Simulation summary

| formula | symmetry | case | functional | remark | result |
|---|---|---|---|---|---|
| LaNiSb | P6_3/mmc, hexagonal | - | DFT (PBEsol) | - | cell volume per atom 22.9 Å³ per atom |
| FeAu2In | Pmmm, orthorhombic | - | BEEF-vdW | - | density of states within about 0.4 eV of the Fermi energy 0.603 states/eV per atom; largest local spin magnetic moment μ_spin 2.590 Bohr magnetons |
| Rn | Im-3m, cubic | under an applied pressure of 3 GPa | B1WC | - | calculated minimum direct energy gap 5.590 eV |
| C4H9NO2Se | P-1, triclinic | ε = +1% along [010], all other strain components zero | rVV10 | - | strain energy 0.108 meV/atom; uniaxial stress (+ tensile, − compressive) 0.514 GPa |
| CoPTe | P2_13, cubic | - | DFT (PBEsol) | doubtful | relative permittivity εr (electronic contribution, averaged over directions) 30.29; zero-frequency electronic refractive index (directional average) 5.504 |
| AlBN2 | C2/m | - | r²SCAN+rVV10 | - | cell volume per atom 10.9 Å³ per atom |
| Fe2WCSn | P4/mmm, tetragonal | - | DFT (PBEsol) | - | density of states within about 0.2 eV of the Fermi energy 0.638 states/eV per atom; DOS spin polarization near EF -38.89 %; arithmetic mean of the Voigt and Reuss shear moduli 108.9 GPa; Young's modulus (Voigt–Reuss–Hill average) 280.6 GPa; single-crystal elastic constant C11 362.7 GPa; single-crystal elastic constant C12 164.7 GPa |
| MgZn3Se3Te | P3m1, trigonal | - | HLE16 | - | CBM effective mass 0.22 mₑ |
| In4GaAs3P2 | Imm2, orthorhombic | - | MACE-MPA-0 (machine-learned potential) | - | lowest Γ-point phonon frequency excluding acoustic modes (imaginary reported as negative) 25.75 1/cm |
| GeS2 | P42/nmc | +3% uniaxial strain along [001], other dimensions held | rVV10 | - | strain energy 1.565 meV/atom; uniaxial stress (+ tensile, − compressive) 0.815 GPa |
| Ga4SnSe8 | R3m, rhombohedral | - | PET-MAD-S 1.6 (machine-learned potential) | without LO-TO splitting | highest phonon wavenumber at q = 0 (without LO–TO splitting) 256 1/cm |
| ZnN3 | P2_1/c, monoclinic | - | r²SCAN+D3(BJ) | - | calculated density 3.319 g/cc; average nearest-neighbor distance 1.409 angstrom; lattice parameter a 3.725 angstrom; b lattice parameter 11.01 angstrom; cell parameter along the c axis 5.840 angstrom; β (conventional cell) 116.1 ° |
| Nb3Mo2VC2N4 | Cm, monoclinic | - | HSE06 hybrid DFT | - | cell volume per atom 10.2 Å³ per atom |
| HfSn2S2Se4 | P3m1, trigonal | - | r²SCAN+D3(BJ) | - | formation energy per atom -0.88 eV atom⁻¹ |
| Ta5Cr4 | I4/mmm, tetragonal | - | AM05 | - | density of states within about 0.2 eV of the Fermi energy 0.885 states/eV per atom |
| TaTi2Se6 | C2/m, monoclinic | -2.4% (001) biaxial strain | r²SCAN+SOC | - | density of states within about 0.2 eV of the Fermi energy 0.404 states/eV per atom |